A film with its surfaces parallel to the (0001) planes of ThCd3 (with a thickness of about 10 Å) was studied in DFT (PBEsol), where its lattice constant a equals 6.734 Å, its mean distance to the nearest neighbour equals 3.031 Å and its height between the outermost atoms equals 7.441 Å.

the monoclinic W2MoCrN4(010) surface (space group No. 8) (d_slab = 7.1 Å) was studied in DFT (PBEsol), where its work function equals 4.6 eV.